r2SCAN+rVV10 run on slab model of the orthorhombic Pca21 Hf₀.₅Zr₀.₅O₂ (101) surface (free-standing, 8 cation layers), polar axis c, Hf and Zr in alternate planes, with 3 NH3 taken up on each face per 37 Å² cell (remark: not checked against measurements; it may have no barrier to the lower form; only metastable) finished: separation of cation layers 7 and 8 (layer 1 at the face with positive polarization charge) = 1.756 angstrom
rev-vdW-DF2 run on Zn(C₂H₅)₂ on Mo(110) with 5.3 preadsorbed I atoms per nm², 1.12 nm² cell finished: Bader charge on the adsorbate (net) = -0.32 e, Δφ on adsorption = -0.06 eV, highest adsorbate normal-mode frequency (harmonic approximation) = 3001 1/cm